- NaBaZrF7 (space group Pnma, #62): DFT-r2SCAN calculated minimum direct band gap 7.04 eV
- CsGeON (space group Pca21): DFT-HSE06 calculated minimum direct band gap 4.22 eV, calculated band gap in the presence of spin-orbit coupling 4.19 eV
- Rb3Ba2NpS6 (space group C2/m, #12): r²SCAN+rVV10 calculated minimum direct band gap 0.80 eV, calculated band gap in the presence of spin-orbit coupling 0.75 eV
- Rb2K3US6 (space group C2/m, #12): DFT-HSE06 calculated minimum direct band gap 0.32 eV
- LiCaAs (space group Pnma, #62): GW (G₀W₀@r²SCAN) calculated minimum direct band gap 2.42 eV, Z(VBM) 0.77, Z_CBM 0.77, calculated band gap in the presence of spin-orbit coupling 2.34 eV, calculated lowest direct bandgap including spin-orbit interaction 2.36 eV
- MnSnO3 (manganese metastannate) (space group Pnma, #62): DFT-HSE06 calculated minimum direct band gap 2.51 eV, calculated band gap in the presence of spin-orbit coupling 2.48 eV
- Tl3Sm2TbS6 (space group C2/m, #12): DFT-HSE06 (remark: 4f levels left out) calculated minimum direct band gap 2.66 eV, calculated band gap in the presence of spin-orbit coupling 2.20 eV, calculated lowest direct bandgap including spin-orbit interaction 2.47 eV
- C18H8F6N2 (space group P21/c): DFT-HSE06 calculated minimum direct band gap 3.06 eV, calculated band gap in the presence of spin-orbit coupling 3.06 eV
- SmTeI (space group Pmmn, #59): DFT-HSE06 (remark: 4f levels left out) calculated minimum direct band gap 2.09 eV, calculated band gap in the presence of spin-orbit coupling 1.78 eV, calculated lowest direct bandgap including spin-orbit interaction 1.82 eV
- Zn3Fe2(SeO3)6 (space group P21/c, #14): DFT-HSE06 calculated minimum direct band gap 3.60 eV
- SnF2 (tin difluoride) (space group P-3m1, #164): DFT-HSE06 calculated minimum direct band gap 4.49 eV, calculated band gap in the presence of spin-orbit coupling 4.00 eV, calculated lowest direct bandgap including spin-orbit interaction 4.46 eV
- Na3Li2AtO6 (space group C2/m, #12): DFT-r2SCAN calculated minimum direct band gap 1.96 eV, calculated band gap in the presence of spin-orbit coupling 1.80 eV, calculated lowest direct bandgap including spin-orbit interaction 1.99 eV